Simulation summary

T′-Nd2CuO4 (space group I4/mmm, tetragonal) was studied in RPBE, where its ΔH_f equals -2.4 eV per atom.